crystal	space group	case	functional	workfunction [eV]
Pt3Ge (platinum germanide)	I4/mcm	(301) surface plane	DFT (r2SCAN)	5.02